Computed values

## NaCl-type GaN with 16.7% Mg and 16.7% Ge substitution on the cation sublattice, stress-free, Ga32Mg8Ge8N48 SQS supercell, one configuration
HSE06 on r2SCAN+rVV10 geometries results
remark: not checked against measurements
highest filled level relative to the wurtzite phase's (aligned at the anions): -0.32 eV
lowest empty level relative to the wurtzite phase's (aligned at the anions): -0.71 eV

## Al0.75Sc0.25N (zinc blende, compensating vacancies: 2.08% of cation sites, 2.08% of N sites), stress-free, Al35Sc12N47 SQS supercell, one configuration
HSE06 on r2SCAN+rVV10 geometries results
remark: not checked against measurements
highest filled level relative to the wurtzite phase's (aligned at the anions): 0.21 eV
lowest empty level relative to the wurtzite phase's (aligned at the anions): -0.47 eV

## layered hexagonal (held flat) AlN with As on 2.08% of the anion sites, stress-free, Al48N47As cell
HSE06 on r2SCAN+rVV10 geometries results
remark: not checked against measurements
highest filled level relative to the wurtzite phase's (aligned at the anions): 0.50 eV
lowest empty level relative to the wurtzite phase's (aligned at the anions): 0.30 eV

## zinc blende Zn0.67Mg0.33O with S on 4.17% of the anion sites, stress-free, one quasi-random Zn32Mg16O46S2 cell
HSE06 on r2SCAN+rVV10 geometries results
remark: not checked against measurements
highest filled level relative to the wurtzite phase's (aligned at the anions): 0.03 eV
lowest empty level relative to the wurtzite phase's (aligned at the anions): -0.12 eV